When InN4ScY2 [R3m] is calculated with DFT-PBE, the average electron effective mass is 0.39 mₑ.
We ran LAK on zincospiroffite (O8Te3Zn2) and found that its average electron effective mass is 1.74 mₑ.
We ran PBE+D3(BJ) on IMg2P [R3m] and found that its average electron effective mass is 0.19 mₑ.
When AsIn4P3 [Amm2] is calculated with DFT-PBE, the average electron effective mass is 0.05 mₑ.
We ran DFT (LDA) on N2OTiZr [Cc] and found that its average electron effective mass is 1.31 mₑ.
When AgAl2CuS4 [I-4] is calculated with DFT-PBE, the average electron effective mass is 0.21 mₑ.
When Nb2O5 [Pbam] is calculated with DFT (LDA) (remark: doubtful), the average electron effective mass is 1.01 mₑ. Experiment gives Nb2O5 (phase not stated) an electron mass of 3 m_e (density-of-states).
We ran RPBE on PbSb2O6-type SrSb2O6 [P-31m] and found that its average electron effective mass is 0.42 mₑ.